When gaseous Ru(CO)(PH3)⁺ (doublet, cation of: carbonyl(phosphine)ruthenium) is calculated with B2GP-PLYP-D3(BJ)//ωB97X-D3(BJ), the electronic energy of the quartet relative to the doublet is 0.39 eV.
When gaseous W(OMe)3 (name: trimethoxotungsten) is calculated with B2GP-PLYP-D3(BJ)//ωB97X-D3(BJ), the electronic energy of the quartet relative to the doublet is 0.26 eV.
When gaseous Nb(OEt)3⁻ (doublet, anion of: triethoxoniobium) is calculated with B2GP-PLYP-D3(BJ)//ωB97X-D3(BJ) (remark: spin-contaminated; the ion is at best metastable), the electronic energy of the quartet relative to the doublet is 0.10 eV.
When gaseous Co(allyl)(CO)⁺ (doublet, cation of: (allyl)(carbonyl)cobalt) is calculated with ωB97M-V//ωB97X-D3(BJ) (remark: spin-contaminated), the electronic energy of the quartet relative to the doublet is 0.36 eV.
We ran B2GP-PLYP-D3(BJ)//ωB97X-D3(BJ) on gaseous FeI(CO)3 (name: tricarbonyliodoiron) (remark: a ground state's spin is unsure) and found that its electronic energy of the quartet relative to the doublet is 0.54 eV.
When gaseous OsO2⁺ (doublet, cation of: osmium dioxide) is calculated with r2SCAN-D4//ωB97X-D3(BJ), the electronic energy of the quartet relative to the doublet is 0.16 eV.
When gaseous W(CO)(N2)⁻ (doublet, anion of: carbonyl(dinitrogen)tungsten) is calculated with B2GP-PLYP-D3(BJ)//ωB97X-D3(BJ), the electronic energy of the quartet relative to the doublet is 0.72 eV.
We ran ωB97M-V//ωB97X-D3(BJ) on gaseous MoCl2(CO)3⁺ (doublet, cation of: tricarbonyldichloromolybdenum) and found that its electronic energy of the quartet relative to the doublet is 0.37 eV.
When gaseous MoCl2(CO)2⁺ (doublet, cation of: dicarbonyldichloromolybdenum) is calculated with B2GP-PLYP-D3(BJ)//ωB97X-D3(BJ), the electronic energy of the quartet relative to the doublet is 0.47 eV.
We ran B2GP-PLYP-D3(BJ)//ωB97X-D3(BJ) on gaseous IrHF3 (name: trifluorohydridoiridium) and found that its electronic energy of the quartet relative to the doublet is 0.24 eV.
We ran r2SCAN-D4//ωB97X-D3(BJ) on gaseous W(CO)(NO) (name: carbonyl(nitrosyl)tungsten) (remark: the quartet is spin-contaminated, so the true gap may differ much) and found that its electronic energy of the quartet relative to the doublet is 0.30 eV.
When gaseous CoCp2 (name: bis(cyclopentadienyl)cobalt) is calculated with PBE0-D3(BJ)//ωB97X-D3(BJ) (remark: a ground state's spin is unsure), the electronic energy of the quartet relative to the doublet is 0.15 eV.